A Fe–Mg defect pair (Fe(Ga)–Mg(Ga)) in monoclinic gallia was studied in hybrid DFT (HSE06), where its pairing energy for (Fe(Ga)–Mg(Ga))⁺ from Fe(Ga)⁺ + Mg(Ga)⁰ (positive means attraction) equals 0.45 eV, its pairing energy for (Fe(Ga)–Mg(Ga))⁰ from Fe(Ga)⁰ + Mg(Ga)⁰ (positive means attraction) equals 0.44 eV and its pairing energy for (Fe(Ga)–Mg(Ga))⁻ from Fe(Ga)⁰ + Mg(Ga)⁻ (positive means attraction) equals 0.04 eV.